Simulation summary

| Crystal | System | Method | Result |
|---|---|---|---|
| gaseous Co(MeCp)(C4H6)⁺ | doublet, cation of: (butadiene)(methylcyclopentadienyl)cobalt | ωB97X-D3(BJ) | Hirshfeld charge on the Co atom 0.21 e; Hirshfeld charge on the methylcyclopentadienyl ligand 0.37 e; Hirshfeld charge on the butadiene ligand 0.42 e; Hirshfeld spin population on the Co atom 0.97; Hirshfeld spin population on the methylcyclopentadienyl ligand 0.00; Hirshfeld spin population on the butadiene ligand 0.04 |
| gaseous Co(vtms)(CO)(NO)⁺ | doublet, rearranged, cation of: carbonyl(nitrosyl)(vinyltrimethylsilane)cobalt | ωB97X-D3(BJ) | Hirshfeld charge on the Co atom 0.23 e; Hirshfeld spin population on the Co atom 1.78 |